## AlN, chromium replacing aluminum, charge state -1, S = 2, approximately C_3v symmetry
r²SCAN on HSE06 geometries results
net spin on all the Al atoms: 0.19 electrons
net spin on all the Cr atoms: 3.52 electrons
net spin on all the N atoms: 0.29 electrons

## α-Al2O3 (No. 167), lanthanum replacing aluminum paired with silicon replacing aluminum, spin-1/2 center with charge 0 and roughly C1 symmetry
DD-PBE0 on HSE06 geometries results
remark: this charge is never the stable one
net spin on all the Al atoms: 0.03 electrons
net spin on all the La atoms: 0.03 electrons
net spin on all the O atoms: 0.43 electrons
net spin on all the Si atoms: 0.51 electrons